First-principles data

Crystal	Symmetry	Case	Functional	Displacement of the Cl atom from the nearest ideal Al lattice site [angstrom]
tetragonal Ru2Al3	I4/mmm	Cl on Al's site near Al on Ru's site	r²SCAN	0.22